Simulation summary

- (101) CaCrO4 surface in I4_1/amd, No. 141, top layer Ca, then 2 O, from the bulk band edges: DFT-HSE06 ionization energy 6.9 eV
- (011) CuTi(PO4)2 surface in P2_1/m, No. 11, top layer a half layer of O, then Cu, a half layer of O and P, from the bulk band edges: DFT-r2SCAN ionization energy 8.5 eV
- (001) Pr(HPO3)(H2PO2)·2H2O surface in P2_12_12_1, No. 19, top layer H, then H and H, from the bulk band edges: DFT-HSE06 (remark: 4f levels left out) ionization energy 7.3 eV
- (012) beta-GeSe2 surface in P2_1/c, No. 14, top layer Se (out of GeSe), then Ge, 2 Se (out of GeSe3), 2 Se, Se, 2 Ge, GeSe (out of GeSe3), Se, GeSe2, Ge (out of GeSe) and Se, from the bulk band edges: r2SCAN+rVV10 ionization energy 5.9 eV
- (121) ordered Sr1.5Ca0.5Ge surface in Ibam, No. 72, top layer Sr, then Sr and SrCa, from the bulk band edges: DFT-r2SCAN ionization energy 2.4 eV
- (001) La2Zn2O5 surface in Pnma, No. 62, top layer 2 O, then 2 O, O and Zn, from the bulk band edges: DFT-r2SCAN ionization energy 4.4 eV
- (10-1) Ca4Ru2O9 surface in P2_1/c, No. 14, top layer O, then Ca3O, from the bulk band edges: DFT-r2SCAN ionization energy 4.3 eV
- alpha-Y2Si2O7 in P-1, (01-1) surface, ending in 3 O over O, from the bulk band edges: DFT-HSE06 ionization energy 8.5 eV
- (20-1) ordered SnTe0.5Se1.5 surface in Pm, No. 6, top layer Se, then Te, from the bulk band edges: DFT-HSE06 ionization energy 5.7 eV
- (010) orthorhombic SiS2 surface in Ibam, No. 72, top layer S, then Si, from the bulk band edges: r2SCAN+rVV10 ionization energy 6.4 eV
- (110) AgCuInGaTe4 surface in I-4, No. 82, top layer Te, then AgGa, from the bulk band edges: r2SCAN+rVV10 ionization energy 4.9 eV
- (01-12) ordered Mg0.75Zn0.25O surface in R-3m, No. 166, top layer a half layer of O, then a half layer of Mg, a half layer of O and MgZn, from the bulk band edges: DFT-r2SCAN ionization energy 7.2 eV
- (11-1) LaTaO4 surface in C2/c, No. 15, top layer O, then La, from the bulk band edges: DFT-r2SCAN ionization energy 5.5 eV
- Ba2LaInTe5 in Cmc21, (100) surface, ending in half a plane of Ba2LaInTe5 over Ba2LaInTe5, from the bulk band edges: r2SCAN+rVV10 ionization energy 4.8 eV
- (100) Ag5(PO4)Se surface in P4/nmm, No. 129, top layer 2 Ag, then O, from the bulk band edges: DFT-HSE06 ionization energy 5.5 eV
- Cs3Cr2Cl9 in P63/mmc, (10-11) surface, ending in Cl over Cs, from the bulk band edges: DFT-HSE06 ionization energy 7.3 eV
- (110) MnTi2O4 surface in I4_1/a, No. 88, top layer Mn, then O, from the bulk band edges: r2SCAN+U ionization energy 4.1 eV
- (10-10) SrNbVO6 surface in P3, No. 143, top layer a half layer of SrO2, then V, from the bulk band edges: DFT-HSE06 ionization energy 7.7 eV
- (101) Al2TeSe4 surface in I4/m, No. 87, top layer Se, then Al, Se and Te, from the bulk band edges: r2SCAN+rVV10 ionization energy 5.9 eV
- AgMgNiF6 in C2/c, (001) surface, ending in half a plane of Ag over 3 F, from the bulk band edges: r2SCAN+U ionization energy 7.4 eV
- (130) CaLaCuSe2S surface in Cmcm, No. 63, top layer Cu, then CaS, from the bulk band edges: DFT-r2SCAN ionization energy 4.4 eV
- (100) CsLa2CuSe4 surface in Cmcm, No. 63, top layer CsLa2CuSe4, then CsLa2CuSe4, from the bulk band edges: r2SCAN+rVV10 ionization energy 4.2 eV
- (101) Ag2GaBSe4 surface in I-4, No. 82, top layer Se, then Ga, from the bulk band edges: DFT-HSE06 ionization energy 6.0 eV
- (130) 6H-perovskite Ba3BiRu2O9 surface, top layer a half layer of O, then Ba3BiRu2O3, from the bulk band edges: DFT-r2SCAN ionization energy 4.6 eV